First-principles data

amorphous Al₂O₃ film surface with an areal OH density of 7.2/nm², isopropoxodimethylaluminium adsorbed, supercell area of 1.11 nm² by HSE06-D3(BJ)//r2SCAN+rVV10 (remark: not checked against measurements; includes a surface proton's move; one patch of a glass that a learned potential made; the slab has a lower form) -> molecular adsorption energy (negative if bound) -2.67 eV